Simulation summary

Calculations on an m-HfO2 (001) slab in vacuum (P21/c, 6 cation layers) (with 3 H2O taken up on each face per 26 Å² cell) with r2SCAN+rVV10 (remark: not checked against measurements; some molecules are loosely bound and turn easily; sensitive to the arrangement of H) yield a magnitude of the vacuum potential step across the slab of 0.00 eV and an ionisation potential shift relative to the clean slab (measured from the bulk valence band maximum, averaged over the two faces) of -0.77 eV.

With r2SCAN+rVV10, we obtain for a free-standing (01-11) film of 6 cation layers cut from hexagonal (P-3m1) La2O3 (indexed on a 3.9 × 3.9 × 6.1 Å cell, 2×1 cell, with 1 H2O taken up on each face per 55 Å² cell) (remark: not checked against measurements; sensitive to the arrangement of H) a magnitude of the vacuum potential step across the slab of 0.00 eV and an ionisation potential shift relative to the clean slab (measured from the bulk valence band maximum, averaged over the two faces) of 0.08 eV.

Calculations on a (001)-cut slab of θ-Al2O3 (C2/m) with 6 cationic layers and vacuum on both sides (indexed on a 11.8 × 2.9 × 5.6 Å cell, 2×1 cell, with 2 HF taken up on each face per 34 Å² cell) with PBEsol on r2SCAN+rVV10 geometries (remark: not checked against measurements; sensitive to the arrangement of H) yield a magnitude of the vacuum potential step across the slab of 0.00 eV.

Calculations on a vacuum-separated Hf0.5Zr0.5O2 (110) slab containing 8 cation planes and constructed from the non-centrosymmetric orthorhombic structure (space group Pca2_1) (polar axis c, Hf and Zr in alternate planes, with 2 H2O taken up on each face per 37 Å² cell) with r2SCAN on r2SCAN+rVV10 geometries (remark: not checked against measurements; sensitive to the arrangement of H) yield a magnitude of the vacuum potential step across the slab of 0.13 eV.

With r2SCAN+rVV10, we obtain for a freestanding (001)-oriented brookite (Pbca) TiO2 film 6 cation layers thick (indexed on a 9.2 × 5.4 × 5.1 Å cell, with 1 H2O taken up on each face per 50 Å² cell) (remark: not checked against measurements; sensitive to the arrangement of H) a magnitude of the vacuum potential step across the slab of 0.00 eV and an ionisation potential shift relative to the clean slab (measured from the bulk valence band maximum, averaged over the two faces) of 0.10 eV.

With r2SCAN+rVV10, we obtain for a free-standing (110) film of 8 cation layers cut from polar orthorhombic (Pca21) ZrO2 (polar axis c, with 3 H2O taken up on each face per 37 Å² cell) (remark: not checked against measurements; sensitive to the arrangement of H) a magnitude of the vacuum potential step across the slab of 0.01 eV and an ionisation potential shift relative to the clean slab (measured from the bulk valence band maximum, averaged over the two faces) of -0.24 eV.